Simulation summary

1. As1 Cs2 P1 Ti1 (Immm, no. 71): SevenNet-l3i5 (machine-learned potential) formation energy from the elements -0.38 eV atom⁻¹
2. Ge2 N2 O1 (Imm2, no. 44): DFT (PBE) formation energy from the elements -0.50 eV atom⁻¹
3. ordered Mg0.5Zn0.5Te (P3m1, no. 156): DFT (PBE) formation energy from the elements -0.65 eV atom⁻¹
4. Nb1 Ru3 Ta1 Ti1 (Pmm2, no. 25): DFT (PBEsol) formation energy from the elements -0.41 eV atom⁻¹
5. ordered Ta1.5Nb1.5C2 (P3m1, no. 156): DFT (PBEsol) (remark: doubtful: it includes the strain energy of another functional's geometry) formation energy from the elements -0.65 eV atom⁻¹
6. ScTaO2Te2 (P3m1): PBE+D3(BJ) formation energy from the elements -1.55 eV atom⁻¹
7. As1 Ga1 In2 Sb2 (Cm, no. 8): TPSS (remark: doubtful: it includes the strain energy of another functional's geometry) formation energy from the elements -0.13 eV atom⁻¹
8. Ge4NF4Cl (Cm): r²SCAN+rVV10+SOC (remark: doubtful: it includes the strain energy of another functional's geometry) formation energy from the elements -1.33 eV atom⁻¹
9. Sr6CGeO2 (Imm2): BLYP+D3(BJ) formation energy from the elements -1.51 eV atom⁻¹
10. Nb1 O6 Sn1 Sr2 (I4/m, no. 87): DFT (PBEsol) formation energy from the elements -2.60 eV atom⁻¹
11. Ca2SnPI3 (P4/mmm): DFT (PBEsol) formation energy from the elements -1.14 eV atom⁻¹
12. Ag2 Cl3 Cs1 (Cmcm, no. 63): DFT (r2SCAN) formation energy from the elements -1.16 eV atom⁻¹
13. carborundum (P6_3/mmc, no. 194): DFT (r2SCAN) (remark: doubtful) formation energy from the elements 0.50 eV atom⁻¹; vs experimental value: SiC (β, cubic, F-43m): formation enthalpy = -65.3 kJ/mol (298 K)
14. B3 Ga1 N2 P2 (P3m1, no. 156): DFT-LDA formation energy from the elements 0.04 eV atom⁻¹
15. La2Ni2GaAs (Imm2): SevenNet-0 (machine-learned potential) formation energy from the elements -0.81 eV atom⁻¹
16. C1 Si5 Sn6 (P3m1, no. 156): DFT-LDA formation energy from the elements 0.50 eV atom⁻¹
17. CoCuAg2 (P4/mmm): DFT-LDA formation energy from the elements 0.31 eV atom⁻¹
18. Al2 O6 Sr1 Ti1 (I-42m, no. 121): DFT (PBE) formation energy from the elements -2.78 eV atom⁻¹
19. In2Ga3P5 (C2): PBE+D3(BJ) (remark: doubtful: it includes the strain energy of another functional's geometry) formation energy from the elements -0.32 eV atom⁻¹
20. MgCdS2 (R3m): DFT (PBE) formation energy from the elements -1.04 eV atom⁻¹
21. ordered CdS0.5Se0.5 (P4/mmm, no. 123), Pmm2 starting configuration: DFT (PBEsol) formation energy from the elements -0.49 eV atom⁻¹
22. Al2 Gd5 Sb6 (Pbam, no. 55): PBE+U formation energy from the elements -0.77 eV atom⁻¹
23. cadmium orthosilicate (Pbam, no. 55): DFT (PBEsol) (remark: doubtful: it includes the strain energy of another functional's geometry) formation energy from the elements -1.75 eV atom⁻¹
24. Ag1 In1 O1 (P4_222, no. 93): DFT (PBE) formation energy from the elements -0.29 eV atom⁻¹